Computed values

Q: What does rev-vdW-DF2//r²SCAN+rVV10 give for the reaction Al* + 3 F* + Hacnac(g) → Al vacancy + AlF2(acnac)(g) + HF(g) (acnac = 4-iminopent-2-en-2-olate) at a top Al atom (originally bonded to 5 F) on α-AlF3(01-12) (CN = 5 site) (1.92 nm² surface cell) (remark: r2SCAN+rVV10 missed its lab check on which materials etch)?
A: The overall reaction energy per atom removed is 3.81 eV.

Task: estimate the HSE06-D3(BJ)//r²SCAN+rVV10 result for the reaction Hf* + 4 F* + 4 Si(CH3)3(OCH3)(g) → Hf vacancy + Hf(OCH3)4(g) + 4 SiF(CH3)3(g) at a top Hf atom (originally bonded to 6 F) on HfF4(100) (1.52 nm² surface cell) (remark: r2SCAN+rVV10 missed its lab check on which materials etch).
Answer: overall reaction energy per atom removed 2.90 eV